Calculated properties

crystal & space group & case & functional & remark & result \\
\hline
VS$_{2}$ & R$\bar{3}$m, rhombohedral & with the lattice vectors of NbS$_{2}$ & optB86b-vdW & - & DOS near E$_{F}$ (about ±0.2 eV) 0.516 states/eV per atom; ⟨v$_{F}$⟩ 1.866 10⁵ m/s; degree of spin polarisation around E$_{F}$ 27.08 %; max. atomic spin moment m$_{s}$ 0.906 Bohr magnetons \\
LaScPt2Zn & I-4m2 & -3% biaxial strain in the (001) plane & PBEsol & - & DOS near E$_{F}$ (about ±0.2 eV) 0.659 states/eV per atom; E$_{strain}$ 15.79 meV atom⁻¹; average of the two in-plane principal stresses (tension taken as positive) -4.428 GPa \\
Ti$_{4}$Co$_{3}$Cu & Pmmm, orthorhombic & shear strain of +3% between the [100] and [010] directions & LDA & - & DOS near E$_{F}$ (about ±0.2 eV) 1.205 states/eV per atom; max. atomic spin moment m$_{s}$ 0.000 Bohr magnetons \\
LaPtGe$_{2}$Al & I4mm, tetragonal & with the lattice vectors of LaPtGe$_{2}$Si & AM05 & - & DOS near E$_{F}$ (about ±0.2 eV) 0.377 states/eV per atom \\
MgNi & R$\bar{3}$m, rhombohedral & - & PBEsol+SOC & - & DOS near E$_{F}$ (about ±0.2 eV) 0.749 states/eV per atom \\
2H-NbSe$_{2}$ & - & - & r2SCAN+rVV10 & - & DOS near E$_{F}$ (about ±0.2 eV) 0.931 states/eV per atom \\
HfTaSi & P4/nmm, tetragonal & - & LDA & - & DOS near E$_{F}$ (about ±0.2 eV) 0.415 states/eV per atom \\
Hf$_{2}$CSn MAX phase & - & - & optB88-vdW & - & DOS near E$_{F}$ (about ±0.2 eV) 0.375 states/eV per atom \\
Ag$_{3}$Pd & Pm$\bar{3}$m, cubic & with the lattice vectors of Ag$_{3}$Cu & r2SCAN & doubtful & DOS near E$_{F}$ (about ±0.2 eV) 0.242 states/eV per atom; ⟨v$_{F}$⟩ 10.01 10⁵ m/s \\
LiRh$_{2}$Ga & Fm$\bar{3}$m, cubic & with the lattice vectors of LiRh$_{2}$Al & r2SCAN & - & DOS near E$_{F}$ (about ±0.2 eV) 0.613 states/eV per atom; ⟨v$_{F}$⟩ 5.978 10⁵ m/s \\
YB2C2 & I4/mcm & on the lattice of CaB2C2 & PBEsol & - & DOS near E$_{F}$ (about ±0.2 eV) 0.171 states/eV per atom \\
CaZn2Cu4 & I4/mmm & - & r2SCAN & - & DOS near E$_{F}$ (about ±0.2 eV) 0.336 states/eV per atom \\
Co$_{2}$Si$_{2}$Ge & P$\bar{3}$m1, trigonal & - & LDA & - & DOS near E$_{F}$ (about ±0.2 eV) 0.337 states/eV per atom \\
HfPdCuSn & F$\bar{4}$3m, cubic & - & HSE06 & - & DOS near E$_{F}$ (about ±0.2 eV) 0.285 states/eV per atom; ⟨v$_{F}$⟩ 8.258 10⁵ m/s; G$_{VRH}$ 37.02 GPa; VRH-averaged elastic modulus E 102.3 GPa; elastic tensor component C$_{11}$ 164.2 GPa; elastic tensor component C$_{12}$ 135.3 GPa \\
Fe$_{2}$Co$_{3}$Ge & P$\bar{3}$m1, trigonal & uniaxial [0001] strain of -2% & MS-PBEl & - & DOS near E$_{F}$ (about ±0.2 eV) 0.398 states/eV per atom; degree of spin polarisation around E$_{F}$ -16.56 %; max. atomic spin moment m$_{s}$ 2.981 Bohr magnetons \\
Ga$_{2}$NAs & P3m1, trigonal & biaxial ε$_{∥}$ = -1%, (0001) plane & r2SCAN & - & DOS near E$_{F}$ (about ±0.2 eV) 0.114 states/eV per atom; direction-averaged Drude plasma frequency 2.489 eV; Drude ħω_p (ab-plane component) 2.726 eV; intraband plasma frequency ω$_{p}$ (E ∥ c) 1.927 eV; ⟨ρλ⟩ (orientational average) 48.81 10⁻¹⁶ Ω m²; bulk resistivity × MFP, basal plane 39.57 10⁻¹⁶ Ω m² \\
HfNb$_{2}$Pt & P4$_{2}$/mmc, tetragonal & - & vdW-DF & - & DOS near E$_{F}$ (about ±0.2 eV) 0.746 states/eV per atom \\
Ta3W5 & Im-3m & - & LDA & - & DOS near E$_{F}$ (about ±0.2 eV) 0.445 states/eV per atom; G$_{VRH}$ 117.8 GPa; VRH-averaged elastic modulus E 311.3 GPa; elastic tensor component C$_{11}$ 472.6 GPa; elastic tensor component C$_{12}$ 200.5 GPa; elastic tensor component C$_{44}$ 106.9 GPa \\
PdGaSn & F$\bar{4}$3m, cubic & with the lattice vectors of PdAlSn & HSE03 & - & DOS near E$_{F}$ (about ±0.2 eV) 0.287 states/eV per atom; ⟨v$_{F}$⟩ 11.91 10⁵ m/s \\
Mg$_{2}$Pt$_{4}$Ag$_{2}$B & I4/mmm, tetragonal & - & PBEsol & - & DOS near E$_{F}$ (about ±0.2 eV) 0.244 states/eV per atom; G$_{VRH}$ 48.30 GPa; VRH-averaged elastic modulus E 132.1 GPa; elastic tensor component C$_{11}$ 307.6 GPa; elastic tensor component C$_{12}$ 98.75 GPa; elastic tensor component C$_{13}$ 115.5 GPa \\
CdIr$_{2}$Sn$_{2}$ & P$\bar{3}$m1, trigonal & biaxial ε$_{∥}$ = +3%, (0001) plane & OFR2 & - & DOS near E$_{F}$ (about ±0.2 eV) 0.502 states/eV per atom; E$_{strain}$ 18.21 meV atom⁻¹; average of the two in-plane principal stresses (tension taken as positive) 5.119 GPa \\
ZrAuAl & P6$_{3}$/mmc, hexagonal & - & PBEsol & - & DOS near E$_{F}$ (about ±0.2 eV) 0.847 states/eV per atom; G$_{VRH}$ 50.03 GPa; VRH-averaged elastic modulus E 133.3 GPa; elastic tensor component C$_{11}$ 250.7 GPa; elastic tensor component C$_{12}$ 90.72 GPa; elastic tensor component C$_{13}$ 116.7 GPa \\
Pd2PtSn & P4/mmm & -4.5% biaxial strain in the (001) plane, other dimensions held & vdW-DF2 & doubtful: the average over energy may be far from the value at the Fermi level itself, and can even change the other way & DOS near E$_{F}$ (about ±0.2 eV) 0.296 states/eV per atom \\
ZrTaRh$_{2}$ & P4/mmm, tetragonal & - & r2SCAN & - & DOS near E$_{F}$ (about ±0.2 eV) 0.697 states/eV per atom; ⟨v$_{F}$⟩ 3.453 10⁵ m/s \\
Mg$_{6}$SnAl & P4/mmm, tetragonal & - & HSE06 & doubtful: the k-mesh, or the interpolation on it, may be too coarse & DOS near E$_{F}$ (about ±0.2 eV) 0.353 states/eV per atom \\
TaRh2B4 & Immm & - & SCAN+rVV10 & - & DOS near E$_{F}$ (about ±0.2 eV) 0.210 states/eV per atom \\
BaCaIrGa & R3m & - & M06-SX & - & DOS near E$_{F}$ (about ±0.2 eV) 0.571 states/eV per atom \\
GeSi3 & R-3 & +1% uniaxial strain along [0001] & SCAN & - & DOS near E$_{F}$ (about ±0.2 eV) 0.059 states/eV per atom \\
LiRhIn$_{2}$ & Fm$\bar{3}$m, cubic & - & LDA & - & DOS near E$_{F}$ (about ±0.2 eV) 0.377 states/eV per atom; ⟨v$_{F}$⟩ 8.865 10⁵ m/s \\
Pt2Cu2Al & I4/mmm & on the lattice of Co2Cu2Al & MS0 & - & DOS near E$_{F}$ (about ±0.2 eV) 0.217 states/eV per atom \\
Ba$_{2}$Zn$_{3}$ & Immm, orthorhombic & - & BLYP & - & DOS near E$_{F}$ (about ±0.2 eV) 0.686 states/eV per atom \\
Si4C3Ge & P-43m & -0.5% biaxial strain in the (001) plane & HSE06 & - & DOS near E$_{F}$ (about ±0.2 eV) 0.061 states/eV per atom \\